Calculated properties

crystal	symmetry	system	theory	remark	step energy per repeat unit at the midpoint of the pure-element chemical potential limits [meV]	step energy per unit length at chemical potentials midway between the pure-element limits [meV/Å]	formation energy per step period at the chemical potential of elemental nickel [meV]	formation energy per step period at the chemical potential of elemental aluminum [meV]
NiAl	Pm-3m	[001]-oriented step edge on the (110) face, stepped (430) surface, 14.2 Å terraces separated by unreconstructed monolayer-high steps, edge termination favored by PBEsol at the middle of the chemical potential range, least coordinated site Al with 8 neighbors, 0.5 Al atoms per period above the bulk-plus-terrace count	DFT-PBEsol	the same calculation in r2SCAN+rVV10 missed its lab check	289	100.8	628	-51